C7H6N2 binding to [Cu(H2O)6]²⁺ in water (giving [Cu(C7H6N2)(H2O)5]²⁺ + H2O), ligand, in any protonation state: benzimidazole; ωB97M-V/SMD//B3LYP-D4 with 12 explicit outer waters (remark: this method missed its lab check; the method's mean absolute error on like measurements is 2.5 log units); base-10 logarithm of the binding constant K at 25 °C: 6.0; standard molar Gibbs energy of reaction at 25 °C: -34.1 kJ mol⁻¹
the reactant complex of the gas-phase protolysis MoCp2Cl2 + HI → MoCp2ClI + HCl, singlet; ωB97X-D3(BJ); S − ΣS(free reactants) at 298 K, 1 bar: -148.6 J/(mol K); Hirshfeld fragment charge (first reactant): 0.09 e
α-Al2O3(0001) bearing 15.3 bridging OH per nm² (hydroxylated), reaction O-H* + O-Al(OMe)2* → (O)2Al(OMe)* + MeOH (later ligand exchange; following O-H* + Al(OMe)3 → O-Al(OMe)2* + MeOH; the grafted Al is bonded to one O and two OH of the surface), slab area 1.37 nm² per cell; rev-vdW-DF2//r²SCAN+rVV10 (remark: r2SCAN+rVV10 missed its lab check on barriers); activation energy: 0.34 eV; E_a,rev (from adsorbed products): 0.47 eV; overall barrier E_b (biggest climb from any state to a downstream state, up to and including desorption): 0.70 eV
Ti2AlN [P63/mmc], Pt migration by the vacancy mechanism, on Al's site, paired with a vacancy of Al; RPBE on r²SCAN geometries (remark: not checked against measurements; activation energies built on it missed their lab check); in-plane migration barrier, (001) plane: 0.79 eV; maximum saddle-point energy of the dopant-moving jumps, with the lowest dopant–vacancy pair as zero: 0.69 eV